crystal, symmetry, system, method, remark, result, observed
Sr₂Ni₂GaGe, P4mm, -, SevenNet-l3i5 (machine-learned potential), -, formation energy per atom -0.46 eV per atom, -
HfSi₃C₄, P4̄m2, -, PET-MAD-S 1.6 (machine-learned potential), without LO-TO splitting, ω_max(Γ) 883 cm⁻¹, -
MoNiAl₂, Fm3̄m, (001) plane strained biaxially by +1%, DFT (PBEsol), doubtful, strain energy per atom 1.665 meV/atom, -
NaCd₂InSeS₃, Cm, -, hybrid DFT (HSE06), -, formation energy per atom -0.85 eV per atom, -
Cu2Pt3, P-3m1, -, MACE-MPA-0 (machine-learned potential), -, single-crystal elastic constant C44 28.96 GPa; isotropic Poisson ratio (VRH) 0.440; longitudinal wave speed c_L in a polycrystal 3.447 km s⁻¹; polycrystalline transverse sound velocity 1.131 km s⁻¹; Debye temperature Θ_D from the average sound velocity 154.1 K, -
MgSc₃Mn₂, P4/mmm, -, DFT (PBEsol), -, net magnetic moment μ 0.50 μB/atom, -
Mg₇S₂Se₃Te₂, R3m, -, DFT (r2SCAN), -, direction-averaged hole mass m_h (harmonic mean) 0.528 m_0, -
Zr4GaSnC2, P-6m2, -, MS-B86bl, -, formation energy per atom -0.86 eV per atom, -
Ba6HfO8, Fm-3m, at 2 GPa, DFT (r2SCAN), -, static k value 21.1, -
Sr₂Ag₃, Immm, -, hybrid DFT (HSE06), doubtful: it relaxed to a cell whose proportions differ from the given one's by over 8%, formation energy per atom -0.25 eV per atom, -
CuRh2Zn, I-4m2, on the lattice of IrRh2Zn, DFT (PBEsol), -, "N(E) within ~0.2 eV of E_F 1.237 states/eV per atom; Fermi velocity averaged over the Fermi surface 1.902 10⁵ m/s; spin polarization P close to the Fermi level -6.81 %; highest spin magnetic moment among all atomic sites 0.263 μB; ħω_p,c 3.082 eV; mean ρ_0 × λ over crystal directions 11.14 10⁻¹⁶ Ω m²", -
YInO2S, P4mm, -, SevenNet-l3i5+D3(BJ) (machine-learned potential), -, formation energy per atom -2.25 eV per atom, -
Pb₆SSe₃Te₂, Pmm2, -, SevenNet-0 (machine-learned potential), -, volume 31.4 Å^3/atom, -
KCuTe, Cmcm, -, DFT (PBEsol), -, direction-averaged hole mass m_h (harmonic mean) 0.716 m_0, -
NbNiB₄, Cmmm, using the ZrNiB₄ cell parameters, WC, -, N(E) within ~0.4 eV of E_F 0.409 states/eV per atom, -
HfZrTi₂N₄, Pmm2, -, OFR2, -, calculated band gap 0.00 eV, -
Sn5Ge2Si3, Imm2, -, BEEF-vdW, -, volume 29.1 Å^3/atom, -
BaO, P42/mnm, -, hybrid DFT (HSE06), -, calculated band gap 2.81 eV, "BaO (rocksalt, Fm-3m): band gap = 4.0 eV"
AuCd-type NbPt, -, -, DFT (PBEsol), -, N(E) within ~0.2 eV of E_F 0.838 states/eV per atom; Fermi velocity averaged over the Fermi surface 4.096 10⁵ m/s, -
NbMoS₄, Amm2, -, optB88-vdW, -, formation energy per atom -1.21 eV per atom, -
Ca₂MgPAs, Cmc2₁, -, DFT-LDA, -, volume 23.1 Å^3/atom, -
Be₂F₃I, Cm, -, HSE06+D3, -, calculated smallest valence-to-conduction band gap at the same k-point 6.111 eV, -
SrVAsO₆, P312, -, DFT (PBEsol), -, lowest ω_opt(Γ) (< 0 if imaginary) -81.09 cm⁻¹, -
CoCu, Pm-3m, -, TM, -, N(E) within ~0.2 eV of E_F 0.870 states/eV per atom; Fermi velocity averaged over the Fermi surface 3.408 10⁵ m/s; spin polarization P close to the Fermi level -61.47 %; highest spin magnetic moment among all atomic sites 1.534 μB, -